compound & space group & system & theory & remark & result \\
\hline
C & Fd-3m & Zn on C's site, charge +1, 3 unpaired electrons, no free-carrier scattering, 1e20 defects/cm³ & PBEsol (partly with r2SCAN force constants) + T-matrix and Boltzmann transport & the same calculation in r2SCAN missed its lab check on dopants that give free carriers; leaves out scattering by the defect's spin or reorientation; from a small supercell, whose images affect the defect strongly & mean phonon-defect scattering rate (4 THz) 2.4 ns⁻¹; mean phonon-defect scattering rate (6 THz) 100 ns⁻¹; mean phonon-defect scattering rate (8 THz) 240 ns⁻¹; mean phonon-defect scattering rate (12 THz) 53 ns⁻¹; mean phonon-defect scattering rate (16 THz) 96 ns⁻¹; mean phonon-defect scattering rate (24 THz) 100 ns⁻¹ \\
the intrinsic stacking fault on (111) in a random fcc Ag0.833Zn0.167 alloy & - & without segregation & PBEsol on r2SCAN geometries & the same calculation in r2SCAN missed its lab check & fault energy 2.4 mJ/m² \\